{"compound": "InGaZnO₄ in the amorphous phase", "system": "O atom (bonded to 1 Ga and 2 Zn; 3.39 Å from the defect) at interstitial H (charge +1; as a hydroxyl; nearest metals Ga at 2.4 Å, Ga at 2.5 Å, Zn at 2.7 Å, Ga at 3.0 Å and Ga at 3.1 Å)", "method": "HSE06 on r2SCAN geometries", "remark": "such values missed their lab check; a learned potential made the glass", "quadrupole coupling C_Q of ¹⁷O [MHz]": 5.69}